First-principles data

amorphous InGaZnO4 (cooled at 270 K/ps), O atom (bonded to 1 In, 1 Ga and 1 Zn; to 1 In, 1 Ga and 2 Zn without the defect; 3.70 Å from the defect) at interstitial H (charge -1; as H on metal; nearest metals Zn at 1.6 Å, Zn at 2.0 Å, In at 2.7 Å, Ga at 2.8 Å and Zn at 3.1 Å)
functional: r2SCAN
remark: such values missed their lab check; a learned potential made the glass; usually not the lowest form at this charge; includes a lasting rearrangement of the glass
quadrupole coupling C_Q of ¹⁷O: 4.00 MHz
field-gradient asymmetry η: 0.46

amorphous In-Ga-Zn-O (In:Ga:Zn = 4:1:1), O atom (bonded to 3 In at 2.05 to 2.15 Å), defect-free, quenched sample 2
functional: r2SCAN
remark: such values missed their lab check; a learned potential made the glass
quadrupole coupling C_Q of ¹⁷O: 5.10 MHz
field-gradient asymmetry η: 0.54

amorphous indium gallium oxide with an atomic In:Ga ratio of 3:1, O atom (bonded to 2 In and 1 Ga at 1.83 to 2.16 Å) (the higher in coupling of 2 such), defect-free, quenched sample 4
functional: HSE06 on r2SCAN geometries
remark: such values missed their lab check; a learned potential made the glass
quadrupole coupling C_Q of ¹⁷O: 5.79 MHz

amorphous In-Ga-Zn-O (In:Ga:Zn = 5:1:3), O atom (bonded to 2 In and 2 Zn; 3.25 Å from the defect) at an O vacancy holding one H (charge +1; as H on metal; the missing O was bonded to 1 Ga and 2 Zn; nearest metals Ga at 1.8 Å, Zn at 2.0 Å, Zn at 2.3 Å, Zn at 2.9 Å and Zn at 3.2 Å)
functional: LAK on r2SCAN geometries
remark: such values missed their lab check; a learned potential made the glass
quadrupole coupling C_Q of ¹⁷O: 2.78 MHz

amorphous In-Ga oxide (In:Ga = 1:1), O atom (bonded to 1 In and 2 Ga at 1.85 to 2.14 Å), defect-free, quenched sample 3
functional: r2SCAN
remark: such values missed their lab check; a learned potential made the glass
quadrupole coupling C_Q of ¹⁷O: 5.71 MHz
field-gradient asymmetry η: 0.38

amorphous In-Ga-Zn oxide (In:Ga:Zn = 2:1:1), O atom (bonded to 3 Ga; 2.74 Å from the defect) at an O vacancy holding two H (charge 0; as two H on metals; the missing O was bonded to 2 Ga and 1 Zn; nearest metals Ga at 1.9 Å, Zn at 1.9 Å, Ga at 2.2 Å, Ga at 2.8 Å and In at 3.6 Å)
functional: LAK on r2SCAN geometries
remark: such values missed their lab check; a learned potential made the glass; includes a lasting rearrangement of the glass
quadrupole coupling C_Q of ¹⁷O: 4.79 MHz

amorphous gallium zinc oxide with an atomic Ga:Zn ratio of 5:1, O atom (bonded to 3 Ga; 3.01 Å from the defect) at an O vacancy (charge 0; the missing O was bonded to 3 Ga; nearest metals Ga at 1.5 Å, Ga at 1.9 Å, Ga at 2.5 Å, Ga at 3.1 Å and Ga at 3.5 Å)
functional: HSE06 on r2SCAN geometries
remark: such values missed their lab check; a learned potential made the glass
quadrupole coupling C_Q of ¹⁷O: 5.98 MHz

amorphous In-Ga-Zn-O (In:Ga:Zn = 4:2:3), O atom (bonded to 2 In and 1 Ga; 3.47 Å from the defect) at an O vacancy holding one H (charge +1; as H on metal; the missing O was bonded to 3 In; nearest metals In at 2.1 Å, In at 2.2 Å, In at 2.4 Å, In at 3.1 Å and In at 3.2 Å)
functional: LAK on r2SCAN geometries
remark: such values missed their lab check; a learned potential made the glass
quadrupole coupling C_Q of ¹⁷O: 4.57 MHz

amorphous In-Zn oxide (In:Zn = 1:1), O atom (bonded to 1 In and 3 Zn; 3.18 Å from the defect) at an O vacancy (charge +2; the missing O was bonded to 1 In and 3 Zn; nearest metals Zn at 1.9 Å, In at 2.1 Å, Zn at 2.2 Å, Zn at 3.1 Å and Zn at 3.2 Å)
functional: HSE06 on r2SCAN geometries
remark: such values missed their lab check; a learned potential made the glass
quadrupole coupling C_Q of ¹⁷O: -1.28 MHz

amorphous In-Zn oxide (In:Zn = 1:5), O atom (bonded to 1 In and 3 Zn; 2.96 Å from the defect) (the higher in coupling of 2 such) at an O vacancy holding one H (charge +1; as H on metal; the missing O was bonded to 4 Zn; nearest metals Zn at 1.9 Å, Zn at 2.0 Å, Zn at 2.0 Å, Zn at 2.8 Å and Zn at 3.1 Å)
functional: HSE06 on r2SCAN geometries
remark: such values missed their lab check; a learned potential made the glass
quadrupole coupling C_Q of ¹⁷O: 2.87 MHz

amorphous Ga-Zn oxide (Ga:Zn = 2:1), O atom (bonded to 3 Ga at 1.86 to 1.92 Å), defect-free, quenched sample 2
functional: LAK on r2SCAN geometries
remark: such values missed their lab check; a learned potential made the glass
quadrupole coupling C_Q of ¹⁷O: 4.92 MHz